Computed values

Within BEEF-vdW, the point defect V_Hf^0 (4-fold site) in Hf3ZrS5Te3 (space group No. 6) (24-site supercell) is found to have a net magnetic moment of the simulation cell (spin only) of 0.001 μ_B and a largest local spin magnetic moment μ_spin of 0.000 μ_B. Within r2SCAN, the point defect S_I in SrHOI (space group No. 186) (1 of 8 replaced) is found to have a net magnetic moment of the simulation cell (spin only) of 1 μ_B and a largest local spin magnetic moment μ_spin of 0.755 μ_B. Within LDA, vanadium at the S position in BaMgS2O8 (space group No. 148) (25% V doping) is found to have a net magnetic moment of the simulation cell (spin only) of 1 μ_B and a largest local spin magnetic moment μ_spin of 0.245 μ_B. The point defect As_O (5-fold site) in calcium metagermanate perovskite (space group No. 62) (1 of 24 replaced) was studied in r2SCAN+rVV10, where its net magnetic moment of the simulation cell (spin only) equals 1 μ_B and its largest local spin magnetic moment μ_spin equals 0.365 μ_B.